{"formula": "C6H18Cl4P2Si", "sg": "#14", "case": "at a pressure of 1 GPa", "xc": "PBEsol+D3", "remark": "doubtful", "mean electron mass [electron masses]": 1.96}
{"formula": "NbMo2Ru3", "sg": "P-6m2", "xc": "WC", "density of states within about 0.2 eV of the Fermi level [states/eV per atom]": 0.991}
{"formula": "Nb5Pb", "sg": "Cmmm", "xc": "r2SCAN+SOC", "volume [Å³ per atom]": 18.8}
{"formula": "TaSn4S7Se3", "sg": "#156", "xc": "HSE06+D3(BJ)", "calculated band gap [eV]": 0.00}
{"formula": "anticotunnite lithium oxide", "case": "+1.5% strain applied along the [001] axis", "xc": "DFT-HSE06", "remark": "doubtful", "hole mass (harmonic mean over directions) [m_e]": 1.443}
{"formula": "NbS", "sg": "P-6m2", "case": "+0.75% uniaxial strain along [1-100]", "xc": "DFT-r2SCAN", "mean transverse strain [%]": -0.189}
{"formula": "CdI2-type silicon disulfide", "case": "[0001], [1-100] shear strain component = +2.25%", "xc": "PBEsol+D3(BJ)", "energy relative to the unstrained cell [meV/atom]": 0.537, "shear stress [GPa]": 0.437}
{"formula": "AuIn2", "sg": "#62", "case": "+2% equibiaxial strain in (010), other strain components zero", "xc": "DFT-PBEsol", "density of states within about 0.4 eV of the Fermi level [states/eV per atom]": 0.401, "energy relative to the unstrained cell [meV/atom]": 8.029, "mean in-plane stress, positive in tension [GPa]": 2.766}
{"formula": "delafossite LaCuO2", "sg": "R-3m", "case": "+3% biaxial strain in the (11-20) plane, other dimensions held", "xc": "DFT-r2SCAN", "energy relative to the unstrained cell [meV/atom]": 24.86, "mean in-plane stress, positive in tension [GPa]": 6.865}
{"formula": "ordered In2.5Al0.5N2P", "sg": "#146", "xc": "DFT-PBEsol", "volume [Å³ per atom]": 17.4}
{"formula": "Hf5Mn3", "sg": "P4/mmm", "xc": "DFT-PBEsol", "density of states within about 0.2 eV of the Fermi level [states/eV per atom]": 1.295}
{"formula": "Ba4Sr3MgGe4", "sg": "#6", "case": "under biaxial strain of +2.25% in the (001) plane", "xc": "MACE-MPA-0+D3(BJ) (machine-learned potential)", "volume [Å³ per atom]": 33.9}
{"formula": "CrFePt6", "sg": "#123", "case": "under biaxial strain of -1.6% in the (110) plane", "xc": "DFT-PBEsol", "density of states within about 0.2 eV of the Fermi level [states/eV per atom]": 1.244, "spin polarisation near the Fermi level [%]": 25.50, "largest spin moment on one atom [μB]": 3.219, "energy relative to the unstrained cell [meV/atom]": 8.469, "mean in-plane stress, positive in tension [GPa]": -6.008}
{"formula": "Mn5Ga2Ge", "sg": "#119", "case": "under biaxial strain of -1% in the (001) plane", "xc": "PBEsol+DMFT", "remark": "not the ground state", "largest lasting moment of a d shell in the paramagnet [μB]": 2.190, "largest instantaneous moment of a d shell [μB]": 2.775}
{"formula": "Sr2FeMoS6", "sg": "Fm-3m", "xc": "r2SCAN+rVV10", "remark": "doubtful", "net moment [μB per atom]": 0.36}
{"formula": "ordered HfSe1.75Te0.25", "sg": "#156", "case": "under biaxial strain of -1.5% in the (0001) plane", "xc": "r2SCAN+D3(BJ)", "density of states within about 0.4 eV of the Fermi level [states/eV per atom]": 0.155, "energy relative to the unstrained cell [meV/atom]": 5.319, "mean in-plane stress, positive in tension [GPa]": -2.215}
{"formula": "LaTlS2", "sg": "#166", "xc": "optB88-vdW", "elastic Debye temperature [K]": 215.5}
{"formula": "MnBiO4", "sg": "#141", "case": "↑↓↑↓ spin order", "xc": "DFT-r2SCAN", "net moment [μB per atom]": 0.00}
{"formula": "Fe6Co2Pt3Ni", "sg": "Amm2", "xc": "SevenNet-l3i5 (machine-learned potential)", "remark": "without LO-TO splitting", "top optical phonon [cm⁻¹]": 275}
{"formula": "K2LiCrH6", "sg": "#164", "xc": "MACE-MPA-0 (machine-learned potential)", "remark": "without LO-TO splitting", "top optical phonon [cm⁻¹]": 1449}
{"formula": "V3Se2Te4", "sg": "P3m1", "case": "on the lattice of Mo3Se2Te4", "xc": "HSE06+D3(BJ)", "net moment [μB per atom]": 0.35}
{"formula": "SrZrTi2O7", "sg": "#5", "xc": "DFT-r2SCAN", "mean electron mass [electron masses]": 1.96}
{"formula": "Sc3Cu2Li", "sg": "#123", "xc": "WC", "volume [Å³ per atom]": 17.6}
{"formula": "Li2NbVS4", "sg": "#187", "xc": "SevenNet-l3i5 (machine-learned potential)", "elastic constant C44 [GPa]": 33.19, "Poisson's ratio (Hill average)": 0.260, "longitudinal speed of sound in a polycrystal [km/s]": 5.770, "transverse speed of sound in a polycrystal [km/s]": 3.287, "elastic Debye temperature [K]": 438.0}